{"compound": "W2Mn", "space_group": "I4/mmm", "method": "r²SCAN", "bulk modulus B [GPa]": 203}